According to r²SCAN+rVV10, a free-standing (101) film of 12 cation layers cut from polar orthorhombic (Pca21) ZrO2 (polar axis c, 1×2 cell, with 1 × (O²⁻ added on the positive face and O²⁻ taken off on the negative face) per 74 Å² cell) (remark: not checked against measurements) has an average bond distance in metal layer 1 counting from the positively polarised surface of 2.049 Å, an average bond distance in metal layer 2 counting from the positively polarised surface of 2.142 Å, an average bond distance in metal layer 3 counting from the positively polarised surface of 2.150 Å, an average bond distance in metal layer 4 counting from the positively polarised surface of 2.149 Å, an average bond distance in metal layer 5 counting from the positively polarised surface of 2.150 Å and an average bond distance in metal layer 6 counting from the positively polarised surface of 2.149 Å.